DFT results

At the r2SCAN+rVV10 level, ZrO2 (Pca2₁) doped with Sn at 6.25% of the cation sublattice ((001) film at -2% biaxial strain, one quasi-random Zr30Sn2O64 cell) (remark: not checked against measurements) shows a lattice constant a of 5.170 Å, a lattice constant b of 4.956 Å and a lattice constant c of 5.149 Å.

At the RPBE level, barium difluoride (BaF2) [Fm-3m, No. 225] (fluorite-type structure) shows a lattice constant a of 6.359 Å. As measured, it has a = 6.19 Å.

At the r2SCAN+rVV10 level, Mg-Ti co-doped h-BN-like AlN (8.33% Mg, 8.33% Ti of cation sites), constrained to be planar (clamped to the wurtzite phase's (0001) plane at -2% biaxial strain, one quasi-random Al40Mg4Ti4N48 cell) (remark: not checked against measurements) shows a lattice constant a of 3.084 Å and a lattice constant c of 4.516 Å.

At the r2SCAN+rVV10 level, a (111) superlattice of perovskite BaTiO3 and BaSnO3 (3 and 1 cation planes in turn, stress-free, space group C2, pseudocubic axes a ≤ b ≤ c) (remark: not checked against measurements) shows a lattice constant a of 4.012 Å, a lattice constant b of 4.029 Å, a lattice constant c of 4.029 Å, a volume per formula unit of 65.12 Å³, a mean bond angle at the anions that join octahedra of 176.5 degrees and a largest deviation of a cell angle from 90° of 0.1 degrees.

According to DFT (LDA), zinc-blende-type ZnO alloyed with Li and Sc at cation fractions of 8.33% and 8.33%, respectively (stress-free, one quasi-random Zn40Li4Sc4O48 cell) (remark: not checked against measurements) has a lattice constant a of 4.498 Å.

According to DFT-r2SCAN, the rock-salt phase of Zn0.67Mg0.33O containing 8.33 at.% Na (cation basis) with a compensating O-site vacancy fraction of 4.17% (stress-free, one quasi-random Zn28Mg16Na4O46 cell) (remark: not checked against measurements) has a lattice constant a of 4.272 Å.

At the r2SCAN+rVV10 level, zinc-blende-type Al0.67Sc0.33N alloyed with Zn and Si at cation fractions of 4.17% and 4.17%, respectively (stress-free, one quasi-random Al28Sc16Si2Zn2N48 cell) (remark: not checked against measurements) shows a lattice constant a of 4.529 Å.

At the DFT (LDA) level, rutile TiO2 with 1 Dy for Ti and 1 Ta for Ti in 16 formula units (lowest arrangement found, stress-free, space group Cm, the ideal rutile cell's axes a ≤ b) (remark: not checked against measurements; the rutile cell can't hold a distortion that may lower it) shows a lattice constant a of 4.584 Å, a lattice constant b of 4.584 Å, a lattice constant c of 2.965 Å, a volume per formula unit of 31.15 Å³ and a largest deviation of a cell angle from 90° of 0.4 degrees.

According to DFT-r2SCAN, Mg-doped zincblende AlN (6.25% cation substitution) with charge-compensating vacancies on 2.08% of the N sites (stress-free, one quasi-random Al45Mg3N47 cell) (remark: not checked against measurements) has a lattice constant a of 4.398 Å.

At the DFT (LDA) level, Li-In co-doped h-BN-like ZnO (16.7% Li, 16.7% In of cation sites), constrained to be planar (stress-free, one quasi-random Zn32Li8In8O48 cell) (remark: not checked against measurements) shows a lattice constant a of 3.428 Å and a lattice constant c of 4.425 Å.

According to DFT-PBEsol, layered hexagonal (held flat) AlN with Zn on 16.7% of the cation sites and Si on 16.7% of the cation sites (clamped to the wurtzite phase's (0001) plane at -3% biaxial strain, one quasi-random Al32Zn8Si8N48 cell) (remark: not checked against measurements) has a lattice constant a of 3.012 Å and a lattice constant c of 5.097 Å.

According to DFT-r2SCAN, zinc-blende-type AlN alloyed with Mg and V at cation fractions of 25% and 12.5%, respectively (stress-free, one quasi-random Al30Mg12V6N48 cell) (remark: not checked against measurements) has a lattice constant a of 4.462 Å.